DFT results

r²SCAN+rVV10 predicts that NaGeSiN<sub>3</sub> [No. 9] has a B<sub>0</sub> of 177 GPa. DFT (r2SCAN) gives Lu<sub>2</sub>Ca<sub>2</sub>Si<sub>2</sub>O<sub>9</sub> [No. 14] a net spin moment of 0.00 μ_B/atom. HSEsol gives BaCd18Zn17Se36 [P-4m2] a theoretical energy band gap of 1.76 eV. r²SCAN+rVV10 gives AlOsSb [No. 64] a crystal density of 10.18 g/cm3, a ΔE vs. competing phases of 331 meV per atom, a cohesive energy per atom of 5.05 eV atom⁻¹ and a density of states at the Fermi level of 0.15 per eV per atom.